At the DFT-r2SCAN level, ScInSe<sub>2</sub> (R-3m) shows an elastic Debye temperature of 255.2 K.

According to DFT-r2SCAN, Sn<sub>5</sub>Si<sub>3</sub> (P-4m2) has an elastic Debye temperature of 277.0 K.

At the DFT-HSE06 level, Rh<sub>5</sub>Pt (Cmmm) shows an elastic Debye temperature of 460.4 K.

At the DFT-PBEsol level, TiTaCr (Imma) shows an elastic Debye temperature of 337.3 K.

At the DFT-r2SCAN level, Mg<sub>3</sub>Hg<sub>2</sub>STe<sub>4</sub> (R3m) shows an elastic Debye temperature of 172.5 K.

According to PET-OMat-S (machine-learned potential), CoRhAs2 (P-3m1) has an elastic Debye temperature of 329.5 K.

At the DFT-HSE06 level, Pd<sub>2</sub>CuGa (P4/mmm) shows an elastic Debye temperature of 333.7 K.

At the DFT-PBEsol level, ZnAu (P4/mmm) (on the lattice of TaAu) shows an elastic Debye temperature of 125.9 K.

At the DFT-PBEsol level, LaRuGeSi (P2<sub>1</sub>/m) shows an elastic Debye temperature of 354.5 K.

According to SOGGA, Mg<sub>5</sub>ZnS<sub>2</sub>Te<sub>4</sub> (P3m1) has an elastic Debye temperature of 210.4 K.

At the DFT-r2SCAN level, Mg<sub>2</sub>SnS<sub>4</sub> (P-3m1) shows an elastic Debye temperature of 339.5 K.

According to DFT-r2SCAN, Cu<sub>5</sub>Hg (Cmmm) has an elastic Debye temperature of 272.9 K.

At the DFT-r2SCAN level, MgScZr (I4mm) shows an elastic Debye temperature of 355.4 K.

At the DFT-r2SCAN level, CaPbTeO<sub>6</sub> (P312) (on the lattice of SrPbTeO6) shows an elastic Debye temperature of 330.5 K.

At the DFT-PBEsol level, Mg<sub>4</sub>Sn<sub>3</sub> (Immm) shows an elastic Debye temperature of 174.0 K.

At the DFT-PBEsol level, Be2Sn2P3Sb (C2) shows an elastic Debye temperature of 372.1 K.

According to DFT-r2SCAN, Sc<sub>2</sub>AuTl (P4/mmm) has an elastic Debye temperature of 225.8 K.

According to DFT-PBEsol, NbIr (P4/mmm) has an elastic Debye temperature of 370.8 K.

According to DFT-r2SCAN, Mn<sub>3</sub>Si (Pm-3m) has an elastic Debye temperature of 537.2 K.

At the DFT-r2SCAN level, Ta<sub>2</sub>Pd<sub>2</sub>GeSi (Pmc2<sub>1</sub>) shows an elastic Debye temperature of 337.1 K.

At the DFT-r2SCAN level, Ag<sub>2</sub>CdSiSe<sub>4</sub> (I-42m) shows an elastic Debye temperature of 186.0 K.

According to r²SCAN+rVV10, FeSn2C6P6 (P-31m) has an elastic Debye temperature of 235.2 K.

At the DFT-PBEsol level, FrHgCu<sub>2</sub>S<sub>2</sub> (C2/m) (on the lattice of FrAuCu2S2) shows an elastic Debye temperature of 112.8 K.

At the DFT-PBEsol level, CoSi<sub>2</sub> (C2/m) shows an elastic Debye temperature of 553.2 K. Experiment gives CoSi2 (Fm-3m) a Debye temperature of 520 K (calorimetric, low-temperature specific heat).